Computed values

When gaseous MoEtCl (name: chloro(ethyl)molybdenum) is calculated with binary-encounter-Bethe (BEB) theory on G0W0 levels//ωB97X-D3(BJ) (remark: not checked against measurements), the peak total electron-impact ionisation cross-section is 16.3 Å² and the electron impact energy at maximum σ_ion is 66 eV.